La2Ti13Se12 [P1], intermediate pair by HSE (remark: doubtful: it includes the strain energy of another functional's geometry) => interaction energy of the pair (negative for attraction) -1.533 eV
Ag9PdCu6 [Pm], near configuration by MACE-MPA-0 (machine-learned potential) => interaction energy of the pair (negative for attraction) 0.094 eV
Ca4Al5NiO13 [P1], dopants on mutually distant sites by GGA-PBEsol (remark: doubtful: the cell, or its vacuum, may be too small for this result) => interaction energy of the pair (negative for attraction) -0.009 eV
Pd6Bi5AsSb2 [P1], intermediate pair by GGA-PBEsol (remark: doubtful: the cells may differ in a second way, such as a distortion that only some of them made, so their differences needn't come from the stated change) => interaction energy of the pair (negative for attraction) -0.178 eV
Ta2Fe7NiRh2 [P2_1], intermediate pair by HSE (remark: doubtful: it includes the strain energy of another functional's geometry) => interaction energy of the pair (negative for attraction) -0.087 eV
VAu7Cu8 [Fmmm], close pair by HSE (remark: doubtful: it includes the strain energy of another functional's geometry) => interaction energy of the pair (negative for attraction) 1.566 eV
BGe5N8 [P1], far pair by r2SCAN+D3(BJ)-ATM (remark: doubtful: the reference from which the result counts may be unsound) => interaction energy of the pair (negative for attraction) -0.255 eV
In5SnSe6 [Cm], middle pair by r2SCAN+SOC (remark: doubtful: it includes the strain energy of another functional's geometry) => interaction energy of the pair (negative for attraction) -0.187 eV
B24AuSi7 [P1], intermediate pair by r2SCAN+D3(BJ) (remark: doubtful: the cell isn't fully relaxed) => interaction energy of the pair (negative for attraction) -1.084 eV
Mg2Hg3Zn2SbTe6 [P1], near configuration by r2SCAN+D4 (remark: doubtful: it includes the strain energy of another functional's geometry) => interaction energy of the pair (negative for attraction) -0.313 eV
Ta4Co7IrAl4 [Immm], near configuration by PET-OMat-S (machine-learned potential) => interaction energy of the pair (negative for attraction) 0.002 eV
Li5PbNb2O8 [P2], intermediate pair by HISS (remark: doubtful: it includes the strain energy of another functional's geometry) => interaction energy of the pair (negative for attraction) -0.149 eV
ordered Ag2Cu2TiSe0.5S3.5 [Cm], intermediate pair by GGA-PBEsol => interaction energy of the pair (negative for attraction) -0.021 eV
ZnIn5As5Sb [Fmm2], dopants on mutually distant sites by BEEF-vdW (remark: doubtful: it includes the strain energy of another functional's geometry) => interaction energy of the pair (negative for attraction) -0.099 eV
LiW15 [Cmmm], intermediate pair by GFN1-xTB (tight binding) (remark: doubtful: it includes the strain energy of another functional's geometry) => interaction energy of the pair (negative for attraction) 0.622 eV
V7SiAl4C4 [C2/m], near configuration by SOGGA11 (remark: doubtful: it includes the strain energy of another functional's geometry) => interaction energy of the pair (negative for attraction) -0.079 eV
Ta4B7P [Cmmm], near configuration by GGA-PBEsol (remark: doubtful) => interaction energy of the pair (negative for attraction) -0.214 eV
Nb5AsTe2 [Cm], near configuration by PET-MAD-S 1.6 (machine-learned potential) => interaction energy of the pair (negative for attraction) -0.146 eV
Li18Th9As16Se2 [C2/m], near configuration by HSE (remark: doubtful: it includes the strain energy of another functional's geometry) => interaction energy of the pair (negative for attraction) 0.100 eV
Co2S25 [P1], intermediate pair by PET-OMat-S (machine-learned potential) (remark: doubtful: it includes the strain energy of another functional's geometry) => interaction energy of the pair (negative for attraction) -1.824 eV
Mg4MnNi7 [P2/m], dopants on mutually distant sites by MS1 (remark: doubtful: it includes the strain energy of another functional's geometry) => interaction energy of the pair (negative for attraction) -0.001 eV
Cu7IrAl8O16 [P2/m], dopants on mutually distant sites by r2SCAN+D3(BJ)-ATM (remark: doubtful: it includes the strain energy of another functional's geometry) => interaction energy of the pair (negative for attraction) -0.369 eV
Y7ScSi8 [Pmm2], middle pair by HSE (remark: doubtful: it includes the strain energy of another functional's geometry) => interaction energy of the pair (negative for attraction) -0.043 eV
Mg4FePt5Pd4 [C2/m], near configuration by PET-OMat-S (machine-learned potential) => interaction energy of the pair (negative for attraction) 0.150 eV
CrFe8Ge3 [C2], dopants on mutually distant sites by GGA-PBEsol (remark: doubtful: the cell, or its vacuum, may be too small for this result) => interaction energy of the pair (negative for attraction) 0.035 eV
TaTi7N4 [Imma], intermediate pair by mBEEF (remark: doubtful: it includes the strain energy of another functional's geometry) => interaction energy of the pair (negative for attraction) 0.065 eV
Sc4B7C [Pmm2], intermediate pair by HISS (remark: doubtful: it includes the strain energy of another functional's geometry) => interaction energy of the pair (negative for attraction) 0.131 eV
Sc3Ru3ZnGa8 [R3m], near configuration by PET-MAD-S 1.6 (machine-learned potential) => interaction energy of the pair (negative for attraction) 0.165 eV
AlIn8As9 [Cm], near configuration by GGA-PBEsol => interaction energy of the pair (negative for attraction) -0.002 eV
Bi2CN17 [P1], intermediate pair by LDA (remark: doubtful: it includes the strain energy of another functional's geometry) => interaction energy of the pair (negative for attraction) -0.923 eV
LuIn8As9 [Cm], near configuration by GGA-PBEsol => interaction energy of the pair (negative for attraction) -0.052 eV
Mn8Al7As [Cmmm], middle pair by PET-OMat-S (machine-learned potential) => interaction energy of the pair (negative for attraction) 0.039 eV